With PBEsol, we obtain for GaAl4As3Sb2 (R3m) a lowest zone-center optical phonon frequency (negative if imaginary) of 37.75 cm-1.